First-principles data

| Crystal | Symmetry | Functional | Modulus of elasticity in shear [GPa] | E-modulus [GPa] |
|---|---|---|---|---|
| Sr4Nb5O15 | C2/m, no. 12 | r2SCAN meta-GGA | 103 | 262 |
| KNaCdTe2 | P3m1, no. 156 | r²SCAN+rVV10 | 12 | 31 |